compound & functional & remark & result \\
\hline
amorphous W50B40Ti10 & r2SCAN & a learned potential made the glass; this method failed its lab check & total thermal conductivity (600 K) 8.74 W/(m K) \\
amorphous Ti62Hf30Ta8 oxide & r2SCAN+rVV10 & a learned potential made the glass; this method failed its lab check; its conductivities tend to be low & Allen-Feldman thermal conductivity (600 K) 1.13 W/(m K) \\